First-principles data

Ge at the Zr position next to Y at the Zr position in baddeleyite (zirconium dioxide) (charge 0, spin 1/2, about C1 symmetry, nucleus: O with 3 Zr at 2.05 to 2.17 Å, 2.74 Å from the atom with the most spin) was studied in HSE06 (remark: a lower, rearranged state exists), where its Fermi contact hyperfine coupling a_iso of ¹⁷O equals -2.77 MHz, its anisotropic ¹⁷O hyperfine coupling constant b (A∥ = a + 2b) equals -3.10 MHz, its electric quadrupole interaction constant eQV_zz/h of O-17 equals -0.63 MHz, its η_EFG equals 0.87, its local spin population from Voronoi analysis equals 0.016 electrons and its net p-electron spin within the atom's projector augmented-wave sphere equals 0.015 electrons.
Within HSE06, Ba on Hf's site next to Ba on Hf's site in monoclinic HfO2 in P21/c (charge -1, spin 1/2, about C1 symmetry, nucleus: O with 1 O at 2.01 Å, 2 Hf at 2.01 to 2.32 Å and 2 Ba at 2.45 to 2.57 Å, part of the defect and with the most spin) (remark: this charge is never the stable one) is found to have a Fermi contact hyperfine coupling a_iso of ¹⁷O of -69.3 MHz, an anisotropic ¹⁷O hyperfine coupling constant b (A∥ = a + 2b) of -87.7 MHz, an electric quadrupole interaction constant eQV_zz/h of O-17 of -8.25 MHz, a η_EFG of 0.23, a local spin population from Voronoi analysis of 0.535 electrons and a local s-channel spin population (PAW-sphere projection) of 0.012 electrons.
N at the O position next to H in an interstitial position in cubic yttria (charge -1, spin 1/2, about C1 symmetry, nucleus: O with 4 Y at 2.21 to 2.28 Å, 4.42 Å from the atom with the most spin) was studied in DD-PBE0 on HSE06 geometries (remark: this charge is never the stable one), where its Fermi contact hyperfine coupling a_iso of ¹⁷O equals -15.4 MHz, its anisotropic ¹⁷O hyperfine coupling constant b (A∥ = a + 2b) equals -3.57 MHz, its electric quadrupole interaction constant eQV_zz/h of O-17 equals -0.91 MHz and its local spin population from Voronoi analysis equals 0.066 electrons.
Within DD-PBE0 on HSE06 geometries, Ge on Si's site next to Hf on Si's site in α-quartz SiO2 in P3221 (charge -1, spin 1/2, about C1 symmetry, nucleus: O with 1 Si at 1.59 Å and 1 Ge at 1.81 Å, 1.81 Å from the atom with the most spin) (remark: a lower, rearranged state exists) is found to have a Fermi contact hyperfine coupling a_iso of ¹⁷O of -51.5 MHz, an anisotropic ¹⁷O hyperfine coupling constant b (A∥ = a + 2b) of -6.99 MHz, an electric quadrupole interaction constant eQV_zz/h of O-17 of -5.42 MHz and a local spin population from Voronoi analysis of 0.043 electrons.
Within DD-PBE0 on HSE06 geometries, Li at the Zn position next to N at the O position in zincite (zinc(II) oxide) (charge -1, spin 1/2, about C3v symmetry, nucleus: O with 4 Zn at 1.95 to 1.99 Å, 3.28 Å from the atom with the most spin, mean of 6 alike) is found to have a Fermi contact hyperfine coupling a_iso of ¹⁷O of 2.07 MHz, an anisotropic ¹⁷O hyperfine coupling constant b (A∥ = a + 2b) of -0.14 MHz, an electric quadrupole interaction constant eQV_zz/h of O-17 of 0.46 MHz and a local spin population from Voronoi analysis of -0.002 electrons.
Al at the Ti position next to F at the O position in rutile titania (charge +1, spin 1/2, about C1 symmetry, nucleus: O with 3 Ti at 1.93 to 1.98 Å, 2.74 Å from the atom with the most spin, mean of 2 alike) was studied in PBEsol on HSE06 geometries, where its Fermi contact hyperfine coupling a_iso of ¹⁷O equals -2.05 MHz, its anisotropic ¹⁷O hyperfine coupling constant b (A∥ = a + 2b) equals -4.92 MHz, its electric quadrupole interaction constant eQV_zz/h of O-17 equals 0.92 MHz and its local spin population from Voronoi analysis equals 0.030 electrons.
Within r²SCAN on HSE06 geometries, Ga at the Al position next to an O vacancy defect in alpha-aluminum oxide in R-3c (charge -1, spin 1/2, about C1 symmetry, nucleus: O with 4 Al at 1.83 to 2.00 Å, 2.9 Å from the atom with the most spin) (remark: in a test radical the isotropic part was over 25% off the all-electron value) is found to have a Fermi contact hyperfine coupling a_iso of ¹⁷O of -39.6 MHz and an anisotropic ¹⁷O hyperfine coupling constant b (A∥ = a + 2b) of -4.11 MHz.
Na on Mg's site next to interstitial H in MgO in Fm-3m (charge -1, spin 1/2, about C3v symmetry, nucleus: O with 1 H at 1.95 Å, 5 Mg at 1.98 to 2.17 Å and 1 Na at 2.30 Å, 1.95 Å from the atom with the most spin, mean of 3 alike) was studied in r²SCAN on HSE06 geometries (remark: this charge is never the stable one; in a test radical the isotropic part was over 25% off the all-electron value), where its Fermi contact hyperfine coupling a_iso of ¹⁷O equals -84.7 MHz and its anisotropic ¹⁷O hyperfine coupling constant b (A∥ = a + 2b) equals -18.8 MHz.
Within r²SCAN on HSE06 geometries, N at the O position next to Zr at the La position in hexagonal lanthana in P-3m1 (charge +1, spin 1/2, on the O site with 6 La at a mean 2.73 Å, about C1 symmetry, nucleus: O with 1 Zr at 2.13 Å and 3 La at 2.46 to 2.58 Å, 2.65 Å from the atom with the most spin) (remark: this charge is never the stable one; in a test radical the isotropic part was over 25% off the all-electron value) is found to have a Fermi contact hyperfine coupling a_iso of ¹⁷O of -24.3 MHz and an anisotropic ¹⁷O hyperfine coupling constant b (A∥ = a + 2b) of -13.2 MHz.
C at the O position next to Ti at the Hf position in ordered Hf0.5Zr0.5O2 in Pc (polar orthorhombic phase, Hf and Zr in alternate (001) planes, charge +1, spin 1/2, on the O site with 2 Hf and 1 Zr at a mean 2.11 Å, about C1 symmetry, nucleus: O with 1 C at 1.38 Å, 1 Ti at 1.98 Å and 1 Zr at 2.27 Å, 1.38 Å from the atom with the most spin) was studied in PBEsol on HSE06 geometries (remark: this charge is never the stable one), where its Fermi contact hyperfine coupling a_iso of ¹⁷O equals -6.59 MHz, its anisotropic ¹⁷O hyperfine coupling constant b (A∥ = a + 2b) equals -25.9 MHz, its electric quadrupole interaction constant eQV_zz/h of O-17 equals -5.31 MHz and its local spin population from Voronoi analysis equals 0.160 electrons.
Antisite N on the O sublattice next to antisite N on the O sublattice in sinoite (disilicon dinitride oxide) (charge +1, spin 1/2, about Cs symmetry, nucleus: O with 2 Si at 1.62 Å, 4.01 Å from the atom with the most spin) was studied in DD-PBE0 on HSE06 geometries, where its Fermi contact hyperfine coupling a_iso of ¹⁷O equals -0.63 MHz, its anisotropic ¹⁷O hyperfine coupling constant b (A∥ = a + 2b) equals -0.63 MHz, its electric quadrupole interaction constant eQV_zz/h of O-17 equals -5.26 MHz and its local spin population from Voronoi analysis equals 0.004 electrons.
Within HSE06, Mg at the In position next to N at the O position in bixbyite indium(III) oxide in Ia-3 (charge +2, spin 1, on the In site with 6 O at a mean 2.19 Å, about C1 symmetry, nucleus: O with 4 In at 2.16 to 2.23 Å, 2.84 Å from the atom with the most spin) is found to have a Fermi contact hyperfine coupling a_iso of ¹⁷O of -4.31 MHz, an anisotropic ¹⁷O hyperfine coupling constant b (A∥ = a + 2b) of -1.88 MHz, an electric quadrupole interaction constant eQV_zz/h of O-17 of -1.05 MHz, a η_EFG of 0.44, a local spin population from Voronoi analysis of 0.030 electrons and a local s-channel spin population (PAW-sphere projection) of 0.001 electrons.
La at the Zr position next to H in an interstitial position in zircon (ZrSiO4) (charge -1, spin 1/2, about C1 symmetry, nucleus: O with 1 Si at 1.61 Å and 2 Zr at 2.20 to 2.22 Å, 2.22 Å from the atom with the most spin) was studied in DD-PBE0 on HSE06 geometries (remark: this charge is never the stable one), where its Fermi contact hyperfine coupling a_iso of ¹⁷O equals 5.70 MHz, its anisotropic ¹⁷O hyperfine coupling constant b (A∥ = a + 2b) equals -1.78 MHz, its electric quadrupole interaction constant eQV_zz/h of O-17 equals -2.73 MHz and its local spin population from Voronoi analysis equals 0.036 electrons.
P at the Si position next to Y at the Hf position in zircon-type hafnium orthosilicate (charge -1, spin 1/2, about C1 symmetry, nucleus: O with 1 P at 1.68 Å and 2 Hf at 2.08 to 2.19 Å, 1.68 Å from the atom with the most spin) was studied in r²SCAN on HSE06 geometries (remark: this charge is never the stable one; in a test radical the isotropic part was over 25% off the all-electron value), where its Fermi contact hyperfine coupling a_iso of ¹⁷O equals -147 MHz and its anisotropic ¹⁷O hyperfine coupling constant b (A∥ = a + 2b) equals -26.7 MHz.
Fe at the Ga position next to Mg at the Ga position in β-gallium(III) oxide (charge +1, spin 3/2, on the Ga site with 6 O at a mean 2.00 Å and the Ga site with 6 O at a mean 2.00 Å, about C1 symmetry, nucleus: O with 1 Fe at 1.91 Å, 2 Ga at 1.91 to 2.07 Å and 1 Mg at 2.20 Å, 1.91 Å from the atom with the most spin) was studied in HSE06 (remark: the ground state is unsure), where its Fermi contact hyperfine coupling a_iso of ¹⁷O equals -3.31 MHz, its anisotropic ¹⁷O hyperfine coupling constant b (A∥ = a + 2b) equals 4.22 MHz, its electric quadrupole interaction constant eQV_zz/h of O-17 equals -6.26 MHz, its η_EFG equals 0.68, its local spin population from Voronoi analysis equals -0.019 electrons and its local s-channel spin population (PAW-sphere projection) equals 0.001 electrons.